amorphous In-Ga-Zn oxide (In:Ga:Zn = 2:3:1), Ga atom (with a share of the trapped electrons; neighbours O at 1.88, 1.88 and 1.91 Å; nearest metal In at 2.58 Å; 3.11 Å from the defect) at an O vacancy holding one H (charge -1; as H on metal; the missing O was bonded to 3 In; nearest metals In at 1.8 Å, In at 2.3 Å, In at 2.5 Å, Zn at 2.9 Å and Ga at 3.0 Å) / LAK ΔSCF on r2SCAN geometries (remark: not checked against measurements; a learned potential made the glass; metals trap two of the electrons, and in HSE06 such forms are almost never as stable as charge +1; without the cell's charged background, about 0.2 eV higher per unit of positive charge) / core-level Ga 2p binding-energy shift (relative to its element's mean in the defect-free film): -0.47 eV
wurtzite aluminum nitride (#186), gallium dopant on an aluminum site next to a germanium dopant on an aluminum site (Ga_Al–Ge_Al), charge +1, atom: Ga with 4 N at 1.93 to 1.98 Å, part of the defect / r2SCAN ΔSCF (remark: such values missed their lab check, which had only other elements) / core-level Ga 2p binding-energy shift (relative to Ga on Al's site at charge 0): 0.57 eV / initial-state part of the Ga 2p shift (relative to Ga on Al's site at charge 0): 0.58 eV / final-state (screening) part of the Ga 2p shift (relative to Ga on Al's site at charge 0): -0.01 eV
gallium zinc oxide (amorphous, 1 Ga per 5 Zn), Ga atom (neighbours O at 1.82, 1.84 and 1.85 Å; H at 1.64 Å; nearest metal Zn at 2.89 Å; 1.64 Å from the defect) at an O vacancy holding one H (charge +1; as H on metal; the missing O was bonded to 1 Ga and 3 Zn; nearest metals Ga at 1.7 Å, Zn at 2.0 Å, Zn at 2.3 Å, Zn at 2.4 Å and Zn at 3.4 Å) / LAK ΔSCF on r2SCAN geometries (remark: not checked against measurements; a learned potential made the glass; without the cell's charged background, about 0.2 eV higher per unit of positive charge) / core-level Ga 2p binding-energy shift (relative to its element's mean in the defect-free film): 0.17 eV
indium gallium oxide (amorphous, 1 In per 2 Ga), Ga atom (with a share of the trapped electrons; neighbours O at 1.90, 1.94 and 2.16 Å; nearest metal Ga at 2.62 Å; 3.17 Å from the defect) at interstitial H (charge -1; as a hydroxyl; nearest metals Ga at 2.5 Å, In at 2.6 Å, Ga at 2.8 Å, In at 2.9 Å and Ga at 2.9 Å) / r2SCAN ΔSCF (remark: not checked against measurements; a learned potential made the glass; metals trap two of the electrons, and in HSE06 such forms are almost never as stable as charge +1; includes a lasting rearrangement of the glass; without the cell's charged background, about 0.2 eV higher per unit of positive charge) / core-level Ga 2p binding-energy shift (relative to its element's mean in the defect-free film): -0.43 eV
In-Ga-Zn oxide (amorphous, 1:4:1 metal atomic ratio), Ga atom (neighbours O at 1.85, 1.86 and 1.95 Å; H at 1.61 Å; nearest metal Ga at 3.11 Å; 1.61 Å from the defect) at an O vacancy holding two H (charge +2; as one H on metal and a hydroxyl; the missing O was bonded to 2 Ga and 1 Zn; nearest metals Ga at 1.8 Å, Ga at 1.9 Å, Zn at 2.6 Å, Ga at 2.9 Å and Ga at 3.7 Å) / r2SCAN ΔSCF (remark: not checked against measurements; a learned potential made the glass; without the cell's charged background, about 0.2 eV higher per unit of positive charge) / core-level Ga 2p binding-energy shift (relative to its element's mean in the defect-free film): 0.13 eV